Calculated properties

compound & space group & case & theory & remark & result \\
\hline
SiFCH₃_ads on tungsten (110) & - & - & r2SCAN+rVV10//rev-vdW-DF2 & the same calculation in rev-vdW-DF2 missed its lab check & formation energy relative to CH₄(g), SiH₄(g), HF(g) and H₂(g) -2.50 eV \\
alpha-quartz SiO2 & P3221 & S on O's site next to interstitial O, charge -2, atom: S with 1 Si at 1.97 Å, part of the defect & PBEsol ΔSCF on r2SCAN geometries & such values missed their lab check, which had only other elements & ΔEB(S 2p) relative to S_O (q = 0) -3.92 eV \\
thermal ALD of ruthenium on Ru(101̄5) with bis(ethylcyclopentadienyl)ruthenium as the precursor and N₂H₄ as the co-reactant & - & doses: 10 Pa for 2 s then 100 Pa for 10 s, with 5 s purges & a mean-field microkinetic model on rev-vdW-DF2 (worse than guessing on published processes) & this model missed its lab check; every site acts as a step edge in the model; the precursor already loosens a ligand as it lands; the model has no sink for the precursor's carbon, so any that stays limits growth; no growth of Ru, with solid C favoured; that may be false, as this functional puts deposition too far uphill & net Ru deposition per ALD cycle at 200 °C 0.00 atoms/nm²; net Ru deposition per ALD cycle at 300 °C 0.00 atoms/nm²; net Ru deposition per ALD cycle at 400 °C 0.11 atoms/nm² \\
gas-phase dissociative ionization e⁻ + ZnMe(OCH2CF3) → ZnMe⁺ + OCH2CF3 + 2 e⁻ & - & - & ωB97M-V//ωB97X-D3(BJ) & not checked against measurements & 0 K thermochemical limit for the reaction 11.24 eV \\
gas-phase reaction AuCl(CO) → AuCl + CO & - & - & CCSD(T)//PBE0-D3(BJ) & - & bond strength as the dissociation enthalpy at T = 298 K 212.6 kJ/mol \\
aluminum nitride & No. 186 & H_i at the (112̄0) prismatic stacking fault (PSF), with a shift of 1/2[1-101], charge +1 & r²SCAN & - & Q_Bader(H), lowest-energy fault site 0.33 e; dNN(H), lowest-energy fault site 1.031 Å; Bader charge of H far from the fault 0.24 e; distance between H and its closest neighboring atom, far from the fault 1.01 Å \\
β-Si₃N₄(0001) with 6.0 surface NH₂ and 6.0 surface NH species per square nanometre & - & reaction N-H* + Si(nPr)(OMe)3 → N-Si(nPr)(OMe)2* + MeOH (first ligand exchange), 1.50 nm² cell & transition-state theory on r2SCAN+rVV10 & this method missed its lab check on barriers; a higher saddle may lie on the way & base-10 logarithm of the rate constant (s⁻¹) at 100 °C, with the adsorbed state as the initial state -1.9; base-10 logarithm of the rate constant (s⁻¹) at 200 °C, with the adsorbed state as the initial state 1.0; base-10 logarithm of the rate constant (s⁻¹) at 300 °C, with the adsorbed state as the initial state 2.8; base-10 logarithm of the rate constant (s⁻¹) at 400 °C, with the adsorbed state as the initial state 4.2 \\
isolated Cu adatom on Cu-doped Ta(110) (25% substitution in the first layer) & - & - & r2SCAN+rVV10 & the added element's arrangement is assumed & nearest Ta neighbor distance in the transition-state geometry of the most favorable hop 2.51 Å; perpendicular height at the transition state for the most favourable hop, referenced to the clean surface's highest atom 2.00 Å; Bader charge in the transition state (TS) of the easiest hop -0.40 e; absolute Hirshfeld spin moment of the adatom at the saddle point of the easiest hop 0.00 Bohr magnetons \\
3C-silicon carbide & - & interstitial Ni atom (Niᵢ), neutral & HSE & - & onsite force constant Φii of the nickel atom along any direction 13.8 eV/Å² \\
O vacancy with 2 neighboring O replaced by 2 N, near the a-HfO₂/a-In₂O₃ interface & - & 0.6 Å into the amorphous In2O3 from interface 1 & HISS & one site in one model; one charge is only metastable; the glass itself may hold the carrier; the same calculation in HSE06 missed its lab check & ε(-1/-2) − E_VBM, a-In₂O₃ 3.53 eV \\
sphalerite (zinc sulfide) & - & pair made of an interstitial H atom and a missing S atom (Hᵢ–v(S)), in its lowest form at each charge & DD-r2SCAN & not checked against measurements & charge-state transition level (−1/+1) referenced to the VBM 2.79 eV; d(ET − EV)/dp, +1/-1 level -43 meV/GPa; d[EC − ε(+1/-1)]/dP 105 meV/GPa \\
an isolated pair of neutral Be and Mg atoms & - & lowest electronic state found, positive if the Mg end is positive & scalar-relativistic r2SCAN & - & dipole moment function μ(R) at R = 0.05 Å -0.46 D; dipole moment function μ(R) at R = 0.07 Å -0.88 D; dipole moment function μ(R) at R = 0.1 Å -1.48 D; dipole moment function μ(R) at R = 0.125 Å -1.88 D; dipole moment function μ(R) at R = 0.15 Å -2.17 D; dipole moment function μ(R) at R = 0.2 Å -2.47 D \\